Computed values

the gas-phase addition Nb((CH3)3CN)(N(CH3)2)3 + BCl3 → Nb(BCl2NC(CH3)3)(N(CH3)2)3Cl by transition-state theory with Eckart tunneling on ωB97M-V//ωB97X-D3(BJ) (remark: not checked against measurements; overstated, as the saddle lies below the reactants; may be far slower at low pressure) => high-pressure-limit log₁₀(reaction efficiency per collision) at 100 °C -5.4, high-pressure-limit log₁₀(reaction efficiency per collision) at 200 °C -5.6, high-pressure-limit log₁₀(reaction efficiency per collision) at 300 °C -5.6, high-pressure-limit log₁₀(reaction efficiency per collision) at 400 °C -5.7